First-principles data

| formula | symmetry | case | method | remark | result |
|---|---|---|---|---|---|
| rhombohedral H₁₂Rh₆Y | R3̄ | - | PBEsol+DMFT at 600 K with a fixed double counting, paramagnetic | - | paramagnet's gap by DMFT 0.0 eV; mass enhancement by DMFT 1.20; electronic heat capacity coefficient γ by DMFT, per formula unit 9.0 mJ/(mol K²); largest instantaneous local moment along one axis by DMFT 1.16 μB; paramagnet's largest lasting local moment along one axis by DMFT 0.10 μB |
| monoclinic BNiSb₂ | P2/m | - | r2SCAN+rVV10 | - | net magnetic moment 0.00 μB per atom |
| CoNiCu3 | R-3m | - | DFT-r2SCAN | the magnetic order is undecided | net magnetic moment 0.00 μB per atom |
| tetragonal FePd₂Pt | P4/mmm | double counting: fixed, kelvin: 600 | r2SCAN+DMFT at 600 K with a fixed double counting | - | magnetic ions' share of the states at the poorer edge of the gap by DMFT, taken as 0 if there is no gap or a wide band sets it 0.00 % |